We ran r2SCAN on HSE06 geometries on the Sc-Ca pair (Sc(Ga)–Ca(Ga)) in wurtzite gallium(III) nitride (charge +1, spin 1, about Cs symmetry, nucleus: Ga with 4 N at 1.92 to 1.96 Å, 1.96 Å from the atom with the most spin, mean of 2 alike) and found that its ⁶⁹Ga quadrupole coupling constant is 17.5 MHz and its ∫(ρ↑ − ρ↓) dV over the atom's Voronoi cell is -0.007 electrons.

When a Pt-for-Ga substitution (Pt(Ga)) in beta-gallia in C2/m (charge 0, spin 1/2, on the Ga site with 6 O at a mean 2.00 Å, about C1 symmetry, nucleus: Ga with 6 O at 1.89 to 2.11 Å, 3.1 Å from the atom with the most spin) is calculated with DFT-HSE06, the ⁶⁹Ga quadrupole coupling constant is -11.5 MHz, the EFG asymmetry (Vxx − Vyy)/Vzz is 0.51, the ∫(ρ↑ − ρ↓) dV over the atom's Voronoi cell is 0.000 electrons and the Ns↑ − Ns↓ in the atom's PAW sphere is -0.001 electrons.